Calculated properties

crystal; symmetry; method; remark; formation energy [eV per atom]; experiment
Hf1 S6 Zr2; P-31m; DFT (LDA); doubtful: it includes the strain energy of another functional's geometry; -1.69; -
In1 N2 Sc1; R3m; DFT-r2SCAN; -; -0.99; -
Cd1 Hg2 Te4 Zn1; P-4m2; DFT (LDA); -; -0.26; -
Hf4 Se1 Te3; C2; PET-OMat-S (machine-learned potential); -; -0.73; -
mercury tungstate (HgWO4); C2/c; r2SCAN+D3(BJ); -; -1.71; formation enthalpy = -937 kJ/mol (298 K)
Zn3BiI3; Pm; DFT-PBEsol; -; -0.40; -
N2 Ta1 Ti1; P321; PET-OMAD-S (machine-learned potential); -; -1.49; -
cadmium cyanamide (CdCN2); R-3m; AM05; -; 0.00; -